Simulation summary

- gas-phase ligand exchange via proton transfer RhCl₃ + (CH₃)₂NNH₂ → Rh(CH₃N(CH₃)NH)Cl₂ + HCl: PBE0-D3(BJ)//ωB97X-D3(BJ) (remark: the same calculation in ωB97M-V missed its lab check on transition metals' reaction enthalpies; a ground state's spin is unsure) reaction enthalpy at 298 K -108.7 kJ/mol